C15H10Br4N2 (space group P-1) was studied in r²SCAN+rVV10, where its dNN(C–H) equals 1.08 Å, its shortest N–N distance equals 1.13 Å, its dNN(C–N) equals 1.31 Å, its shortest C–C distance equals 1.38 Å and its dNN(C–Br) equals 1.90 Å.

Mg4NiPd3 (space group R-3m) was studied in r²SCAN, where its dNN(Mg–Pd) equals 2.66 Å and its dNN(Mg–Ni) equals 2.67 Å.